Relaxed structures from a DFT study of In on Al's site near the interface of amorphous Al2O3 on amorphous In3GaZn2O8

They can include metastable forms and reference structures, such as a clean host or a free molecule. Learned potentials proposed many of the starting structures, and made any amorphous part.

A periodic cell (Al51Ga10In31O158Zn20, charge +1, net moment 1 μB), relaxed in r2SCAN:
270
Lattice="11 0 0 0 11 0 0 0 26.1985" pbc="T T T"
O 0.356 10.086 0.199
In 8.298 3.506 0.322
O 7.527 9.464 0.261
In 2.546 3.75 0.65
O 5.549 7.121 0.643
Zn 3.578 0.353 0.785
Zn 6.925 0.23 0.855
O 9.232 5.187 1.003
Ga 5.729 5.225 1.077
In 3.467 7.434 1.113
In 9.384 9.118 1.127
O 5.93 3.174 1.164
O 1.318 7.736 1.171
O 3.845 5.209 1.438
In 0.096 6.022 1.435
Zn 0.036 2.43 1.615
O 9.165 2.249 1.703
O 3.269 9.675 1.73
O 3.279 2.042 1.918
Zn 1.333 9.726 1.961
O 1.02 3.991 2.268
O 9.424 7.487 2.433
O 5.838 0.111 2.457
O 0.849 0.803 2.571
O 8.838 10.544 2.585
Zn 8.45 5.711 2.705
In 5.312 2.122 2.826
O 6.519 5.614 2.784
O 3.942 7.269 3.172
Zn 4.126 5.2 3.437
Ga 10.316 0.11 3.529
Ga 2.333 1.541 3.473
Zn 8.854 2.742 3.525
O 0.57 6.516 3.623
O 0.226 9.449 3.624
In 4.294 9.47 3.559
O 7.149 1.979 3.957
O 9.435 4.514 4.025
Ga 10.185 7.728 4.136
O 4.697 3.536 4.241
O 6.154 8.936 4.229
In 7.266 10.709 4.179
O 3.58 0.403 4.276
In 0.64 4.443 4.33
Zn 2.316 7.133 4.298
O 10.011 1.518 4.622
In 6.422 6.899 4.587
O 2.647 5.301 4.837
O 1.766 2.586 4.876
O 8.538 7.14 5.045
O 2.966 8.738 5.209
Zn 1.185 9.486 5.351
O 8.852 10.171 5.596
In 6.333 2.895 5.654
O 6.847 5.003 5.705
O 10.861 8.098 5.898
O 6.387 0.519 6.031
Zn 4.335 0.512 6.056
In 8.957 5.022 6.07
In 3.169 3.875 6.163
O 0.102 4.837 6.334
O 5.17 6.953 6.291
In 9.114 1.054 6.496
Zn 1.195 1.568 6.488
O 4.54 2.378 6.642
O 8.146 2.984 6.803
O 1.276 10.651 6.834
In 8.892 8.429 6.879
Zn 0.4 6.574 7.076
In 3.892 8.29 7.12
Zn 5.859 5.494 7.334
O 10.639 1.883 7.518
O 4.318 10.337 7.642
O 2.126 2.843 7.705
O 9.366 6.441 7.668
O 1.813 7.773 7.849
O 7.163 8.781 8.014
O 4.178 4.724 8.096
In 6.44 10.797 8.056
Ga 0.937 9.475 8.176
O 8.351 0.614 8.459
In 3.986 2.567 8.711
O 10.192 9.131 8.716
In 7.776 2.833 8.904
O 5.94 1.738 8.974
In 0.357 3.022 9.017
O 6.842 4.86 8.95
O 4.354 8.061 9.242
Zn 8.658 5.645 9.275
O 9.5 3.921 9.768
Zn 2.294 7.557 9.804
O 1.803 9.688 9.813
In 6.53 8.166 9.91
In 3.941 10.151 9.872
O 3.216 1.128 10.048
In 4.837 5.228 10.057
In 9.195 0.217 10.289
Ga 10.142 8.097 10.294
O 6.066 10.204 10.286
O 10.829 1.44 10.441
O 1.775 3.648 10.373
O 8.488 7.238 10.428
O 0.513 6.911 10.517
Zn 1.423 0.439 10.639
O 4.599 3.289 10.741
Zn 5.971 1.781 10.978
O 7.961 1.863 10.956
O 3.186 6.318 11.053
O 5.979 6.528 11.192
O 9.771 9.577 11.46
Ga 2.98 2.657 11.554
In 1.427 5.265 11.65
In 9.342 3.15 11.918
O 3.733 9.496 11.971
Zn 7.845 6.47 12.179
O 2.077 1.179 12.358
In 4.419 7.446 12.379
O 5.243 1.215 12.658
O 10.821 4.444 12.699
O 7.942 4.609 12.656
Zn 5.563 10.338 12.656
O 2.767 4.02 12.798
O 6.162 8.525 12.789
Ga 9.879 9.039 13.248
O 9.996 1.529 13.281
O 0.62 8.439 13.346
O 8.683 7.645 13.501
Ga 0.805 1.384 13.63
In 2.463 9.595 13.571
O 3.215 7.549 14.059
Ga 5.834 1.972 14.205
O 5.517 3.839 14.177
Al 7.278 4.205 14.223
Al 0.151 4.231 14.411
Zn 3.649 4.405 14.392
O 7.632 2.461 14.469
In 7.147 8.613 14.613
O 6.366 10.576 14.629
O 1.214 10.882 14.604
O 0.949 2.74 14.82
O 9.412 9.977 14.807
O 1.441 5.324 14.863
In 0.948 7.288 14.996
In 9.119 1.162 15.218
O 9.656 4.43 15.34
O 7.291 5.606 15.384
O 3.06 9.41 15.689
O 5.221 1.584 15.945
O 4.037 5.791 15.864
Al 3.713 7.681 15.917
O 5.63 7.691 15.898
Al 8.972 5.918 16.031
O 10.072 7.313 15.958
Al 6.151 0.098 16.285
O 2.993 3.502 16.295
Al 9.678 9.03 16.343
Al 1.801 10.503 16.277
Al 5.742 5.849 16.39
Al 1.232 2.582 16.604
Al 2.292 5.188 16.597
O 2.069 7.054 16.696
O 7.978 8.624 16.651
O 7.827 0.435 16.788
O 10.381 2.001 16.762
O 2.103 1.094 16.887
O 0.265 9.709 16.943
Al 4.518 2.886 16.961
O 5.709 4.196 17.234
O 0.62 4.255 17.157
Al 9.784 3.614 17.323
O 5.476 9.91 17.388
Al 6.448 8.297 17.506
O 8.881 5.2 17.659
O 8.021 2.905 17.806
O 6.612 6.437 17.949
O 4.061 7.805 17.909
Al 7.242 4.462 18.121
Al 7.913 1.254 18.346
O 2.571 10.223 18.251
O 4.199 2.029 18.45
O 2.562 5.244 18.411
Al 4.109 9.461 18.393
Al 2.551 1.114 18.713
Al 2.669 6.978 18.692
Al 0.811 9.617 18.682
O 1.407 2.517 18.778
Al 1.107 4.343 19.035
O 6.472 0.635 19.2
O 10.163 3.478 19.192
O 1.296 7.999 19.175
O 6.79 8.579 19.264
O 10.109 9.09 19.265
O 9.294 0.878 19.393
Al 10.851 1.845 19.522
O 0.046 5.728 19.533
O 0.751 0.184 19.587
Al 7.192 6.843 19.679
Al 10.639 7.427 19.816
Al 5.063 1.589 19.948
O 7.448 4.769 19.881
Al 9.395 5.013 19.931
O 8.915 6.817 20.048
O 4.519 9.444 20.175
Al 6.371 10.034 20.313
Al 9.452 10.349 20.28
O 3.339 0.93 20.406
O 3.408 6.839 20.39
O 1.834 4.243 20.825
O 5.859 2.901 20.946
O 5.908 6.446 20.872
O 7.955 10.207 21.117
Al 4.762 7.8 21.236
O 0.4 1.903 21.282
Al 6.086 4.701 21.299
O 5.551 0.429 21.421
Al 2.914 5.507 21.402
Al 0.923 0.199 21.473
Al 3.801 10.572 21.495
O 0.111 7.464 21.613
O 2.099 9.867 21.578
O 9.724 4.615 21.666
O 10.415 10.344 21.746
O 6.092 8.816 21.989
Al 1.378 3.085 22.064
O 4.279 4.632 22.155
Al 6.399 1.779 22.275
Al 1.732 8.257 22.412
Al -0.001 5.667 22.525
O 1.734 6.354 22.509
O 3.581 8.164 22.602
O 8.093 2.178 22.715
Al 7.514 9.518 22.677
O 7.123 4.81 22.825
Al 8.691 3.918 22.934
O 2.758 2.413 22.991
O 0.674 4.083 23.302
O 3.95 10.897 23.32
O 0.985 0.424 23.449
Al 4.091 3.473 23.512
O 8.959 8.871 23.47
Al 10.425 9.982 23.454
O 5.538 2.439 23.684
O 7.006 10.982 23.668
O 9.929 5.99 23.842
Al 2.627 0.879 23.897
O 0.731 8.796 23.861
O 4.952 6.331 24.138
Al 8.33 1.224 24.244
Al 4.117 7.817 24.234
Al 6.529 5.716 24.259
Al 5.356 10.73 24.398
Al 9.216 7.395 24.476
O 9.78 0.276 24.573
O 9.309 3.478 24.562
O 7.511 7.093 24.849
O 5.324 9.028 24.847
Al 0.028 3.914 24.935
O 3.962 3.409 25.295
O 2.763 7.972 25.335
Al 0.487 0.636 25.365
O 2.312 0.681 25.574
Al 5.637 2.591 25.607
O 6.579 4.559 25.592
Al 0.983 8.409 25.648
O 7.417 1.759 25.662
O 5.143 0.752 25.829
O 0.374 2.365 25.834
O 10.216 7.823 25.848
Al 6.514 8.178 25.866
O 1.013 4.976 25.956

A periodic cell (Al51Ga10In31O158Zn20, charge +2), relaxed in r2SCAN:
270
Lattice="11 0 0 0 11 0 0 0 26.1985" pbc="T T T"
O 0.329 10.071 0.209
O 7.535 9.479 0.251
In 8.256 3.53 0.358
In 2.556 3.754 0.642
O 5.552 7.165 0.644
Zn 6.905 0.232 0.802
Zn 3.583 0.337 0.76
O 9.224 5.179 1.044
Ga 5.733 5.271 1.048
In 3.472 7.459 1.102
In 9.397 9.119 1.065
O 5.968 3.204 1.153
O 1.318 7.741 1.166
O 3.853 5.224 1.428
In 0.087 6.043 1.405
Zn 0.061 2.422 1.614
O 9.189 2.267 1.709
O 3.27 9.678 1.739
O 3.297 2.033 1.921
Zn 1.333 9.706 1.958
O 1.043 3.975 2.278
O 5.846 0.106 2.447
O 9.433 7.51 2.413
O 0.864 0.79 2.56
O 8.859 10.532 2.569
Zn 8.453 5.74 2.731
In 5.332 2.126 2.784
O 6.517 5.625 2.776
O 3.933 7.274 3.181
Zn 4.112 5.189 3.415
Ga 10.336 0.092 3.501
Ga 2.34 1.529 3.467
Zn 8.872 2.736 3.526
O 0.558 6.515 3.618
In 4.273 9.459 3.568
O 0.252 9.443 3.659
O 7.164 1.975 3.932
O 9.432 4.503 4.034
Ga 10.192 7.744 4.116
In 7.267 10.692 4.127
O 4.697 3.52 4.226
O 3.532 0.357 4.297
In 0.638 4.444 4.316
Zn 2.298 7.125 4.285
O 6.127 8.934 4.27
O 10.046 1.501 4.603
In 6.397 6.888 4.556
O 2.644 5.285 4.821
O 1.769 2.562 4.893
O 8.529 7.117 5.011
O 2.913 8.717 5.248
Zn 1.156 9.498 5.426
In 6.321 2.874 5.617
O 8.837 10.15 5.567
O 6.843 4.992 5.704
O 10.829 8.091 5.919
Zn 4.349 0.468 6.038
O 6.38 0.502 5.992
In 3.167 3.843 6.131
In 8.957 5.008 6.072
O 0.105 4.864 6.319
O 5.122 6.883 6.253
In 9.147 1.034 6.444
Zn 1.161 1.587 6.511
O 4.528 2.341 6.619
O 8.139 2.962 6.745
In 8.866 8.39 6.823
O 1.054 10.673 6.922
Zn 0.377 6.574 7.103
In 3.849 8.216 7.117
Zn 5.85 5.472 7.315
O 10.585 2.135 7.413
O 4.338 10.257 7.605
O 2.116 2.819 7.729
O 9.338 6.431 7.685
O 1.749 7.772 7.909
O 4.166 4.683 8.047
O 7.171 8.717 7.968
In 6.458 10.735 7.994
Ga 0.875 9.464 8.288
O 8.366 0.583 8.354
In 4.006 2.506 8.682
In 7.766 2.792 8.826
O 5.959 1.682 8.938
O 6.819 4.856 8.91
O 10.145 9.166 8.931
In 0.369 3.029 9.086
O 4.406 7.941 9.188
Zn 8.638 5.653 9.309
O 9.44 3.887 9.726
In 6.571 8.039 9.849
In 3.996 10.035 9.828
O 3.314 1.007 9.942
Zn 2.193 7.529 9.878
O 1.847 9.616 9.876
In 4.716 5.254 10.016
In 9.264 0.073 10.131
O 10.925 1.261 10.213
O 6.141 10.078 10.245
O 1.802 3.756 10.389
Ga 10.093 8.097 10.538
Zn 1.567 0.451 10.621
O 0.435 6.877 10.618
O 8.465 7.168 10.583
O 4.597 3.274 10.695
Zn 5.944 1.729 10.928
O 7.972 1.718 10.851
O 3.142 6.325 11.065
O 5.942 6.457 11.176
Ga 3 2.813 11.575
O 9.62 9.603 11.601
In 9.093 3.127 11.801
In 1.364 5.288 11.804
O 3.916 9.445 11.951
O 2.18 1.301 12.286
Zn 7.727 6.527 12.397
In 4.489 7.392 12.388
Zn 5.823 10.177 12.39
O 5.424 1.012 12.591
O 10.886 3.546 12.555
O 7.885 4.586 12.68
O 6.42 8.389 12.795
O 2.859 4.11 12.87
O 0.734 8.839 13.293
Ga 10.327 10.019 13.3
O 10.225 0.892 13.371
Ga 0.963 1.559 13.612
In 2.707 9.687 13.613
O 0.645 5.717 13.714
O 3.292 7.58 14.01
O 5.572 3.506 14.128
O 8.517 7.032 14.134
Ga 5.988 1.642 14.218
Al 7.274 4.032 14.25
Al 10.961 4.198 14.197
O 7.8 2.293 14.323
Zn 3.832 4.228 14.455
O 1.521 0.074 14.603
In 7.272 8.661 14.693
O 6.41 10.609 14.709
O 0.999 2.916 14.812
In 0.828 7.4 14.78
O 9.361 9.876 14.89
O 9.575 4.4 15.242
In 9.192 1.098 15.349
O 7.142 5.349 15.449
Al 8.878 6.025 15.728
O 3.12 9.392 15.722
O 4.065 5.736 15.823
Al 3.691 7.637 15.87
O 5.646 7.668 15.928
O 5.305 1.541 16.024
O 10.162 7.311 16.033
O 3.058 3.513 16.306
O 2.017 6.891 16.327
Al 1.908 10.556 16.301
Al 6.202 0.065 16.417
Al 5.724 5.832 16.441
Al 9.738 8.978 16.452
Al 1.268 2.657 16.598
O 10.437 2.102 16.736
Al 2.433 5.193 16.725
O 8.021 8.624 16.738
O 7.885 0.422 16.873
O 2.111 1.161 16.925
O 0.325 9.773 16.902
Al 4.572 2.841 17.012
O 0.719 4.372 17.037
Al 9.795 3.755 17.203
O 5.667 4.197 17.34
O 5.489 9.841 17.431
O 8.864 5.298 17.478
Al 6.489 8.265 17.533
O 8.054 2.955 17.734
O 3.907 7.76 17.89
O 6.586 6.44 17.978
Al 7.289 4.524 18.062
O 2.602 10.261 18.224
Al 7.918 1.341 18.38
Al 4.091 9.414 18.388
O 4.18 2.032 18.501
O 2.589 5.311 18.481
Al 0.843 9.667 18.653
Al 2.531 1.152 18.753
O 1.429 2.619 18.771
Al 2.699 6.991 18.929
O 10.197 3.581 19.094
Al 1.102 4.411 19.057
O 1.314 8.043 19.148
O 6.464 0.673 19.168
O 10.129 9.159 19.212
O 6.781 8.564 19.292
O 9.313 0.966 19.398
O 0.79 0.265 19.521
Al 10.86 1.931 19.487
O 0.057 5.807 19.479
Al 7.197 6.835 19.702
O 7.496 4.795 19.847
Al 9.417 5.071 19.92
Al 10.64 7.5 19.865
Al 5.056 1.596 19.993
O 8.923 6.86 20.028
O 4.513 9.42 20.168
Al 9.455 10.409 20.245
Al 6.364 10.045 20.298
O 3.307 0.935 20.455
O 3.409 6.844 20.544
O 1.813 4.343 20.886
O 5.916 6.438 20.892
O 5.896 2.892 20.972
O 7.957 10.252 21.074
O 0.414 1.951 21.241
Al 6.12 4.686 21.308
Al 4.81 7.816 21.303
Al 0.945 0.24 21.424
O 5.555 0.422 21.398
O 2.058 9.858 21.541
Al 3.773 10.53 21.502
O 9.802 4.655 21.612
Al 2.925 5.53 21.602
O 0.128 7.476 21.598
O 10.414 10.42 21.704
O 6.135 8.841 22.003
Al 1.35 3.125 22.077
O 4.328 4.618 22.207
Al 6.474 1.743 22.299
Al 1.693 8.21 22.385
Al 0.063 5.763 22.506
O 3.596 8.29 22.601
O 8.143 2.294 22.694
O 1.832 6.343 22.745
Al 7.543 9.601 22.66
O 7.158 4.867 22.825
O 2.733 2.443 23.01
Al 8.785 4.081 22.957
O 0.617 4.08 23.322
O 3.956 10.937 23.308
O 0.982 0.445 23.421
Al 10.443 10.032 23.409
Al 4.11 3.437 23.516
O 8.969 8.925 23.463
O 7.023 0.1 23.601
O 5.557 2.417 23.693
O 9.798 5.928 23.752
Al 2.617 0.885 23.877
O 0.721 8.825 23.854
O 4.968 6.435 24.115
Al 8.46 1.438 24.247
Al 6.526 5.77 24.233
Al 4.109 7.909 24.224
Al 9.214 7.406 24.414
Al 5.384 10.802 24.357
O 9.802 0.323 24.567
O 9.315 3.397 24.597
O 7.52 7.129 24.843
O 5.337 9.104 24.843
Al 0.045 3.861 24.953
O 3.978 3.405 25.304
Al 0.495 0.616 25.358
O 2.773 8.032 25.351
O 2.314 0.627 25.554
Al 5.654 2.597 25.595
O 6.571 4.614 25.58
Al 0.985 8.414 25.62
O 7.431 1.789 25.665
O 5.16 0.77 25.839
O 10.235 7.765 25.806
Al 6.511 8.212 25.835
O 0.427 2.341 25.858
O 0.992 4.96 25.97

A periodic cell (Al51Ga10In31O158Zn20, charge +1, net moment 1 μB), relaxed in HSE06:
270
Lattice="11 0 0 0 11 0 0 0 26.1985" pbc="T T T"
O 7.537 9.473 0.237
O 0.323 10.062 0.202
In 8.247 3.536 0.377
In 2.575 3.748 0.646
O 5.532 7.185 0.608
Zn 6.928 0.235 0.784
Zn 3.6 0.332 0.758
O 9.244 5.173 1.022
Ga 5.734 5.3 1.03
In 9.388 9.104 1.046
O 5.989 3.207 1.13
In 3.467 7.467 1.089
O 1.317 7.721 1.139
O 3.862 5.223 1.411
In 0.095 6.026 1.39
Zn 0.055 2.421 1.603
O 9.184 2.26 1.689
O 3.267 9.671 1.743
O 3.298 2.027 1.919
Zn 1.328 9.712 1.945
O 1.057 3.964 2.277
O 5.854 0.133 2.419
O 9.462 7.504 2.376
O 0.86 0.791 2.562
O 8.855 10.501 2.561
In 5.351 2.134 2.749
O 6.527 5.66 2.737
Zn 8.466 5.742 2.708
O 3.916 7.258 3.156
Zn 4.083 5.153 3.403
Ga 10.322 0.09 3.482
Ga 2.338 1.53 3.469
Zn 8.866 2.717 3.51
O 0.558 6.497 3.599
O 0.248 9.444 3.641
In 4.24 9.436 3.576
O 7.153 1.969 3.934
O 9.43 4.495 4.011
Ga 10.204 7.742 4.076
In 7.245 10.701 4.109
O 4.697 3.491 4.18
O 6.114 8.939 4.205
O 3.489 0.32 4.298
In 0.626 4.432 4.305
Zn 2.3 7.089 4.273
In 6.382 6.895 4.527
O 10.03 1.485 4.595
O 2.64 5.254 4.833
O 1.753 2.558 4.892
O 8.513 7.13 4.946
O 2.897 8.682 5.233
Zn 1.149 9.49 5.412
In 6.288 2.889 5.586
O 8.799 10.183 5.557
O 6.834 4.994 5.651
O 10.795 8.1 5.884
Zn 4.331 0.479 6.026
O 6.347 0.499 5.975
In 8.932 4.999 6.027
In 3.104 3.835 6.179
O 5.148 6.926 6.231
O 0.069 4.867 6.288
In 9.112 1.067 6.436
Zn 1.129 1.568 6.519
O 4.508 2.359 6.604
O 8.082 2.968 6.736
In 8.819 8.393 6.724
O 1.125 10.639 6.92
Zn 0.328 6.583 7.066
In 3.841 8.208 7.084
Zn 5.842 5.467 7.276
O 10.555 2.045 7.466
O 9.288 6.453 7.624
O 4.347 10.233 7.587
O 2.107 2.802 7.758
O 1.716 7.762 7.898
O 7.18 8.748 7.918
O 4.15 4.675 8.03
In 6.444 10.753 7.966
Ga 0.873 9.466 8.282
O 8.329 0.587 8.355
In 3.996 2.487 8.675
In 7.738 2.809 8.805
O 6.802 4.875 8.913
O 5.946 1.693 8.955
O 10.15 9.215 8.956
In 0.354 3.002 9.062
O 4.401 7.909 9.135
Zn 8.617 5.67 9.251
O 9.431 3.913 9.689
In 6.532 8.005 9.728
In 3.977 10.001 9.786
O 3.34 0.961 9.907
Zn 2.115 7.529 9.863
O 1.845 9.608 9.871
In 4.654 5.275 9.962
In 9.291 0.117 10.096
O 6.108 10.01 10.213
O 10.933 1.287 10.28
O 1.716 3.815 10.407
O 8.418 7.193 10.55
Ga 10.041 8.136 10.522
Zn 1.6 0.477 10.617
O 4.532 3.303 10.689
O 0.37 6.912 10.656
O 7.979 1.766 10.831
Zn 5.916 1.776 10.946
O 3.096 6.346 11.04
O 5.873 6.487 11.127
Ga 2.932 2.929 11.589
O 9.606 9.637 11.606
In 9.09 3.205 11.727
In 1.309 5.338 11.817
O 3.904 9.428 11.952
O 2.187 1.387 12.274
Zn 7.59 6.503 12.289
Zn 5.849 10.123 12.267
In 4.446 7.391 12.358
O 5.539 0.959 12.6
O 10.836 3.551 12.585
O 7.853 4.593 12.676
O 2.833 4.211 12.89
O 6.415 8.342 12.861
Ga 10.308 10.004 13.306
O 0.741 8.864 13.381
O 10.293 0.851 13.501
In 2.746 9.648 13.648
Ga 1.023 1.548 13.654
O 0.539 5.745 13.705
O 3.309 7.553 14.02
O 5.575 3.462 14.141
Al 7.265 4.005 14.236
Al 10.948 4.189 14.216
O 8.366 6.895 14.237
Ga 6.015 1.583 14.257
O 7.809 2.287 14.374
Zn 3.842 4.21 14.464
O 1.69 0.11 14.618
O 1.012 2.928 14.829
In 0.854 7.381 14.81
In 7.181 8.708 14.751
O 6.396 10.639 14.81
O 9.294 9.8 14.856
O 9.591 4.38 15.298
In 9.199 1.098 15.38
O 7.16 5.382 15.403
O 4.088 5.716 15.85
Al 8.921 5.971 15.841
O 3.114 9.336 15.753
Al 3.692 7.597 15.898
O 10.147 7.301 15.999
O 5.644 7.653 15.959
O 5.331 1.549 16.081
O 3.076 3.498 16.324
O 2.028 6.843 16.332
Al 1.944 10.544 16.325
Al 9.724 8.959 16.433
Al 6.22 0.087 16.521
Al 5.742 5.825 16.461
Al 1.274 2.651 16.621
O 8.012 8.599 16.746
O 10.451 2.087 16.754
Al 2.449 5.163 16.76
O 7.931 0.402 16.912
O 0.317 9.764 16.882
O 2.106 1.154 16.957
Al 4.584 2.839 17.044
O 0.735 4.355 17.059
Al 9.811 3.719 17.253
O 5.711 4.185 17.325
O 8.865 5.263 17.525
O 5.489 9.815 17.459
Al 6.489 8.244 17.566
O 8.07 2.936 17.77
O 3.907 7.728 17.912
O 6.602 6.419 17.988
Al 7.297 4.493 18.111
O 2.602 10.245 18.215
Al 7.944 1.328 18.416
Al 4.081 9.384 18.399
O 4.183 2.046 18.535
O 2.604 5.294 18.508
Al 0.838 9.656 18.65
Al 2.533 1.147 18.778
O 1.441 2.618 18.799
Al 2.697 6.971 18.964
O 6.462 0.663 19.142
O 10.212 3.565 19.116
Al 1.103 4.413 19.087
O 1.327 8.041 19.147
O 10.144 9.149 19.221
O 6.778 8.534 19.309
O 9.335 0.958 19.423
O 0.061 5.81 19.445
O 0.803 0.257 19.524
Al 10.88 1.924 19.51
Al 7.209 6.811 19.728
O 7.501 4.785 19.873
Al 9.446 5.085 19.917
Al 10.659 7.484 19.895
Al 5.064 1.574 20.013
O 8.928 6.853 20.028
O 4.51 9.397 20.169
Al 6.359 10.014 20.313
Al 9.471 10.394 20.253
O 3.321 0.9 20.459
O 3.41 6.829 20.573
O 1.814 4.355 20.916
O 5.917 6.416 20.901
O 5.91 2.869 20.988
O 7.963 10.243 21.057
O 0.439 1.942 21.25
Al 6.122 4.665 21.335
Al 4.819 7.798 21.314
Al 0.952 0.231 21.438
O 5.571 0.403 21.385
O 2.047 9.845 21.541
Al 3.765 10.485 21.511
O 9.833 4.665 21.602
O 0.136 7.473 21.61
Al 2.925 5.532 21.654
O 10.412 10.435 21.714
O 6.151 8.836 21.981
Al 1.348 3.132 22.09
O 4.338 4.602 22.222
Al 6.507 1.715 22.318
Al 1.676 8.186 22.382
Al 0.089 5.789 22.495
O 3.606 8.328 22.586
O 8.162 2.327 22.695
Al 7.544 9.617 22.652
O 7.168 4.878 22.836
O 1.86 6.342 22.806
O 2.729 2.447 23.022
Al 8.822 4.15 22.97
O 0.605 4.077 23.331
O 3.961 10.95 23.295
O 0.993 0.444 23.418
Al 10.439 10.03 23.41
Al 4.12 3.417 23.518
O 8.962 8.934 23.459
O 7.01 0.115 23.559
O 5.562 2.402 23.692
O 9.771 5.912 23.725
Al 2.622 0.883 23.874
O 0.72 8.833 23.855
O 4.98 6.475 24.075
Al 6.521 5.788 24.228
Al 4.106 7.935 24.212
Al 8.542 1.544 24.257
Al 5.393 10.825 24.336
Al 9.214 7.405 24.39
O 9.815 0.341 24.555
O 9.332 3.383 24.602
O 7.521 7.143 24.827
O 5.343 9.127 24.818
Al 0.066 3.836 24.962
Al 0.51 0.599 25.349
O 3.99 3.394 25.303
O 2.781 8.053 25.348
O 2.325 0.601 25.546
O 7.444 1.806 25.639
Al 5.667 2.588 25.584
O 6.575 4.648 25.583
Al 0.984 8.413 25.61
O 5.174 0.771 25.829
O 0.446 2.319 25.849
O 10.232 7.769 25.777
Al 6.504 8.225 25.807
O 1.008 4.928 25.977
